Calculated properties

Q: What does r²SCAN give for the 11 O atoms (those within 4 Å of the defect) at interstitial H (charge -1; as H on metal; nearest metals Zn at 1.7 Å, Ga at 1.8 Å, Zn at 3.1 Å, Zn at 3.2 Å and Ga at 3.2 Å) in Ga-Zn-O in the amorphous phase (Ga:Zn at. ratio 1:1) (remark: not checked against measurements; a learned potential made the glass; usually not the lowest form at this charge; without the cell's charged background, about 0.2 eV higher per unit of positive charge)?
A: The mean initial-state O 1s binding-energy shift (relative to the same atoms without the defect) is -0.29 eV.

Task: estimate the ωB97M-V//r2SCAN+rVV10 result for the reaction Al* + 3 HCl(g) + CH3CN(g) → Al vacancy holding 3 H + AlCl3(CH3CN)(g) at a top Al atom (originally bonded to 3 O) on pristine α-Al2O3(0001) (1.37 nm² surface cell) (remark: not checked against measurements).
Answer: overall reaction energy per atom removed -2.48 eV

Task: estimate the B2GP-PLYP-D3(BJ)//ωB97X-D3(BJ) result for the gas-phase dissociative electron attachment e⁻ + PMe2(OiPr) → PMe2 + OiPr⁻ (remark: not checked against measurements).
Answer: thermochemical threshold energy at 0 K 1.88 eV

Q: What does rev-vdW-DF2 give for the CH(SiH)CHCHCHCH ring adsorbed on the silicon-terminated (210) face of HfSi (axes ordered b < c < a) (remark: this method missed its lab check)?
A: The formation energy (against SiH4(g), CH4(g) and H2(g)) is 4.64 eV.

Q: What does B2GP-PLYP-D3(BJ)//ωB97X-D3(BJ) give for the gas-phase ion-pair formation e⁻ + Ru(NH2)(hfac)(CO)2 → Ru(NH2)(hfac)(CO)⁻ + CO⁺ + e⁻ (hfac: hexafluoroacetylacetonato) (remark: not checked against measurements)?
A: The thermochemical threshold energy at 0 K is 13.20 eV.

Q: What does HISS give for Al on Si's site next to Ga on Si's site in diamond cubic Si in Fd-3m (net spin 0 μB at charge 0 and 1 μB at charge -1) (remark: such values missed their lab check)?
A: The vertical emission energy if radiative (electron capture at charge 0) is 0.36 eV, the vertical photoionization energy (electron release from charge -1) is 1.07 eV, the vertical emission energy if radiative (hole capture at charge -1) is 0.35 eV and the vertical photoionization energy (hole release from charge 0) is 1.05 eV.

Q: What does r2SCAN+rVV10 give for a gain peak (mostly the symmetric B-H stretch of BH2 bonded to Si) in the infrared difference spectrum (after less before, reacting groups only, field normal to the surface, 20 cm-1 line width) of the step BH3(g) → BH2* + H* (at the two atoms of one dimer (bare Si and bare Si)) on clean Si0.25Ge0.75(001) (2 × 1) (cell area 2.5 nm²) (remark: the product may have lower forms)?
A: The harmonic wavenumber is 2557 cm-1.

Q: What does HSE06 ΔSCF on r2SCAN+rVV10 geometries give for a Cl atom (in BCl; bonded to B; accepting an H bond from O) of the adsorbed product of the step O-H* + O-BCl2* → (O)2BCl* + HCl (earlier: BCl3 binds at O-H and loses Cl as HCl) on α-cristobalite SiO2(101) with 4.9 single silanols per nm² (coverage 0.61 per nm²) (remark: its lab check passed, but had no case like this; the product may have lower forms)?
A: The core-level Cl 2p3/2 binding energy (from the vacuum level of the adsorbate-free surface, calibrated to one measured line) is 205.88 eV.

Q: What does G0W0@ωB97X-D3(BJ)//ωB97X-D3(BJ) give for gaseous PdCp(NH2) (name: amido(cyclopentadienyl)palladium) (remark: not checked against measurements)?
A: The binding energy of occupied level 13 (counted from the highest, with levels of like energy grouped) is 15.3 eV, the binding energy of occupied level 14 (counted from the highest, with levels of like energy grouped) is 17.6 eV, the binding energy of occupied level 15 (counted from the highest, with levels of like energy grouped) is 18.1 eV, the binding energy of occupied level 16 (counted from the highest, with levels of like energy grouped) is 22.4 eV, the binding energy of occupied level 17 (counted from the highest, with levels of like energy grouped) is 22.9 eV and the binding energy of occupied level 18 (counted from the highest, with levels of like energy grouped) is 25.1 eV.

Q: What does RPBE//rev-vdW-DF2 give for ZrBr adsorbed on Al-terminated D023-ZrAl3(110) (remark: the same calculation in rev-vdW-DF2 missed its lab check)?
A: The formation energy (against Zr(s), HBr(g) and H2(g)) is -2.09 eV.

Q: What does PBEsol give for antipolar orthorhombic (Pbca) HfO2 doped with 6.25 cat.% Ti (coherent with the (111) plane of the polar phase at -2% biaxial strain, in its own most stable orientation, one SQS supercell (Hf30Ti2O64)) (remark: not checked against measurements)?
A: The energy relative to the polar Pca21 film is -23.5 meV per formula unit.

Task: estimate the r²SCAN result for interstitial W in monoclinic HfO2 in P21/c (net spin 0 μB at charge +2 and 1 μB at charge +1).
Answer: mass-weighted displacement ΔQ between the charge states (+2/+1) 6.29 amu^½ Å and largest displacement of an atom between the charge states (+2/+1) 0.35 Å

Task: estimate the r2SCAN molecular dynamics result for the recoil ejection of GeH from the surface of Ge(100)-(2×1), with one H on each dimer atom (kick along the outward normal to the group GeH as a whole, which has 3 Ge-Ge bonds to the surface and whose Ge lies 1.45 Å below the highest atom, 1.28 nm² cell at 0 K, one trajectory after a recoil of 8.04 eV).
Answer: kinetic energy of the GeH along the normal (at 12.97 fs) 6.98 eV, kinetic energy of the GeH along the normal (at 25.45 fs) 5.14 eV, kinetic energy of the GeH along the normal (at 39.38 fs) 3.49 eV, kinetic energy of the GeH along the normal (at 55.92 fs) 2.75 eV, kinetic energy of the GeH along the normal (at 76 fs) 2.20 eV and kinetic energy of the GeH along the normal (at 97.51 fs) 1.85 eV

Task: estimate the r2SCAN+rVV10 result for acetic acid adsorbed on bare 4H-SiC(11-20) (intact molecule, surface coverage 0.93 nm^-2) (remark: at best metastable, as a reacted form is lower in r2SCAN+rVV10).
Answer: shortest bond from adsorbate O to surface Si 1.69 Å, shortest bond from adsorbate C to surface C 1.59 Å, largest change in C-O bond length on adsorption 0.192 Å, largest change in C-C bond length on adsorption 0.019 Å and largest change in C-H bond length on adsorption 0.011 Å

Q: What does r²SCAN give for a Ga atom (bonded to 5 O; 2.62 Å from the defect) at interstitial H (charge +1; as a hydroxyl; nearest metals Ga at 2.5 Å, In at 2.6 Å, Ga at 2.6 Å, Ga at 2.7 Å and In at 2.8 Å) in amorphous In-Ga oxide (In:Ga = 1:5) (remark: not checked against measurements; a learned potential made the glass; without the cell's charged background, about 0.2 eV higher per unit of positive charge; with the core hole its sign may differ)?
A: The initial-state Ga 1s binding-energy shift (relative to its element's mean in the defect-free film) is 0.62 eV and the initial-state Ga 1s binding-energy shift (relative to the same atom without the defect) is 0.46 eV.

Task: estimate the DLPNO-CCSD(T)/CBS//B3LYP-D4 plus ωB97M-V/SMD solvation with no outer waters and a literature proton hydration energy result for the reaction [Ru(C3H3O4)(H2O)4]⁺(aq) ⇌ [Ru(C3H2O4)(H2O)4](aq) + H⁺(aq) (ligand, in any protonation state: malonate) (remark: the same calculation in ωB97M-V/SMD missed its lab check; the method's mean absolute error on like measurements is 4.4 log units).
Answer: pKa at 25 °C 1.5

Task: estimate the HSE06-D3(BJ)//r2SCAN+rVV10 result for the reaction Y(SCH3)3* + 3 H* (on O) → Y vacancy holding 3 H + Y(SCH3)3(g) at a top Y atom (originally bonded to 5 O) on bare bixbyite Y2O3(111) (1.94 nm² cell) (remark: not checked against measurements; a state may be metastable).
Answer: desorption energy of the etch product 7.70 eV

Task: estimate the ωB97M(2) with measured sublimation enthalpies and rev-vdW-DF2's formation energy of the solid result for the reaction 13 AlH(CH3)2(g) + [NiCl2]2(g) → Ni2Al3(s) + 6 Al(CH3)3(g) + 4 Al(CH3)2Cl(g) + 13/2 H2(g) (remark: the same calculation in ωB97M-V missed its lab check).
Answer: reaction enthalpy at 298 K -14.09 eV

Q: What does HSE06-D3(BJ)//r2SCAN+rVV10 give for the reaction Sn (adatom) + Al (top layer) → Sn (top layer) + Al (adatom) (incorporation of an adatom) on clean (110) AlAs (1.36 nm² supercell) (remark: not checked against measurements)?
A: The incorporation energy (negative if favourable) is 0.29 eV.

Task: estimate the rev-vdW-DF2 result for an ordered monolayer of the sulfonic acid C8H18O3S (R-SO3H → RSO3* + H*, R = octyl, H* on a surface anion) on bare tetragonal SrTiO3(001), SrO-ended (grafting density 3.3 molecules/nm², 1 per simulation cell) (remark: this kind of calculation missed its lab check; such tilts were far too large).
Answer: tilt of the tails from the surface normal 52 degrees

Q: What does optB88-vdW//rev-vdW-DF2 give for the reaction RuCl2* → RuCl* + Cl* on Ru/Si-terminated CsCl-type RuSi(110) precovered with 14.4 Si per nm² (surface cell area 0.97 nm²) (remark: the same calculation in rev-vdW-DF2 missed its lab check on clean surfaces' barriers; the surface itself rearranges; an adsorbed state may be short-lived; the saddle has no imaginary mode on a rigid slab; a lower path, on which other bonds change too, may exist)?
A: The activation barrier from the adsorbed reactant is 0.45 eV.

Task: estimate the r²SCAN result for interstitial oxygen near the interface between amorphous HfO2 and the underlying amorphous InGaZnO4 (1.6 Å into the amorphous InGaZnO4 from interface 1, bonded to 1 In + 1 O + 1 Zn at charge 0, bonded to 1 Hf + 1 In + 1 Zn at charge -2, Fermi level at the VBM of amorphous InGaZnO4, against O2 molecules) (remark: one site in one model; includes a wider rearrangement of the stack; not converged with the cell's size; not checked against measurements).
Answer: formation energy (charge -2) 2.58 eV

Q: What does binary-encounter-Bethe (BEB) theory on G0W0 levels//ωB97X-D3(BJ) give for gaseous La(SH)2 (name: bis(sulfanyl)lanthanum) (remark: not checked against measurements)?
A: The electron-impact ionization rate coefficient (Maxwellian electrons, kT = 2 eV) is 2.7e-15 m³/s, the electron-impact ionization rate coefficient (Maxwellian electrons, kT = 3 eV) is 1.2e-14 m³/s, the electron-impact ionization rate coefficient (Maxwellian electrons, kT = 5 eV) is 4.9e-14 m³/s and the electron-impact ionization rate coefficient (Maxwellian electrons, kT = 10 eV) is 1.7e-13 m³/s.

Task: estimate the HSE06 result for S-decorated O vacancy near the interface of amorphous SiO2 on amorphous InGaZnO4 (at a depth of 0.3 Å in amorphous SiO2 from interface 1) (remark: one site in one model; the passivant doesn't stay bonded at the defect; includes a wider rearrangement of the stack; its depth differs with its charge; this method missed its lab check).
Answer: transition level above valence band of amorphous InGaZnO4 (+4/+2) 1.20 eV

Q: What does optB86b-vdW on r2SCAN geometries give for an Y substitutional on Si (Y_{Si}) in CoSi2 in #225 (chemical-potential range limited by precipitation of the pure elements or by vacancies forming spontaneously, without other compounds as competing phases) (remark: not checked against measurements)?
A: The solution energy (Co-rich, Y from bulk Y) is 1.07 eV and the solution energy (Si-rich, Y from bulk Y) is 1.74 eV.

Q: What does HSE06 give for the complex formed by an In substitutional on Sn and an In substitutional on Sn (In_{Sn}–In_{Sn}) in rutile SnO2 in #136 (minimum-energy configuration at every charge state) (remark: the supercell may bias an open shell's anisotropy; not checked against measurements)?
A: The change in formation energy at a hydrostatic volume change of -1.5% (charge 0) is 206 meV, the change in formation energy at a hydrostatic volume change of +1.5% (charge 0) is -204 meV, the change in formation energy at -2% biaxial strain in the (001) plane (charge 0) is 301 meV, the change in formation energy at +2% biaxial strain in the (001) plane (charge 0) is -283 meV, the change in formation energy at -1% strain under uniaxial stress along [100] in the most favourable orientation (charge 0) is 25 meV and the change in formation energy at +1% strain under uniaxial stress along [100] in the most favourable orientation (charge 0) is -36 meV.

Q: What does binary-encounter-Bethe (BEB) theory on G0W0 levels//ωB97X-D3(BJ) give for gaseous IrO2Cl (name: chlorodioxoiridium) (remark: not checked against measurements)?
A: The total electron-impact ionization cross section at 100 eV is 11.1 Å², the total electron-impact ionization cross section at 200 eV is 9.24 Å², the total electron-impact ionization cross section at 500 eV is 5.65 Å² and the total electron-impact ionization cross section at 1000 eV is 3.49 Å².

Task: estimate the r2SCAN+rVV10 result for α-PbO2-type TiO2 with 1 Gd and 1 Ta both substituting for Ti per 16 formula units (relaxed to zero stress, lowest-energy configuration sampled, SG P1) (remark: not checked against measurements; the α-PbO2-type cell is partly reconstructed; the α-PbO2-type cell's phonons weren't tested).
Answer: shortest lattice constant 4.606 Å, middle lattice constant 4.937 Å, longest lattice constant 5.525 Å, volume per formula unit 31.41 Å³ and largest displacement from an ideal site 0.40 Å

Task: estimate the rev-vdW-DF2 result for the reaction Co(iPr-amd)2(g) + 6 HCHO(g) → Co(s) + 6 C2H2(g) + 4 HCN(g) + 6 CO(g) + 15 H2(g) (iPr-amd: N,N'-diisopropylacetamidinate) (remark: this method missed its lab check, putting depositions too far uphill).
Answer: electronic reaction energy 27.09 eV, reaction free energy with each gas at 1 bar (200 °C) 7.01 eV, reaction free energy with each gas at 1 bar (300 °C) 3.64 eV and reaction free energy with each gas at 1 bar (400 °C) 0.22 eV

Q: What does r²SCAN give for the Σ9 (221)[1-10] symmetric tilt GB in fcc Cu with substitutional S (1 S atom per 0.39 nm² of GB, loaded normal to the GB at 0 K, lateral dimensions fixed, 80-site bicrystal, minimum width 5.1 Å, GB spacing 12 Å, strain relative to the clean bicrystal length, tension positive)?
A: The normal stress (at 0% strain) is -0.9 GPa, the normal stress (at 3% strain) is 4.4 GPa, the normal stress (at 6% strain) is 8.7 GPa, the normal stress (at 9% strain) is 11.4 GPa, the normal stress (at 10.5% strain) is 11.9 GPa and the normal stress (at 15% strain) is 9.8 GPa.

Q: What does PBEsol give for an A-step kink (close-packed edge, square microfacet) on (111) terraces of Al in #225 (7-fold coordinated Al site (neighbors within 3.41 Å) on vicinal (9 7 13) with 9.5 Å wide terraces and a kink–kink distance of 7.1 Å, no reconstruction)?
A: The outward displacement from the bulk site (normal to the vicinal surface) is -0.06 Å and the mean change in its bond lengths from the bulk is -1.4 %.

Task: estimate the r2SCAN+rVV10 result for Pt(MeCp)Me3 adsorbed on bare rutile TiO2(110) (intact molecule, surface coverage 0.87 nm^-2).
Answer: shortest bond from adsorbate H to surface Ti 2.38 Å and largest change in Pt-C bond length on adsorption -0.033 Å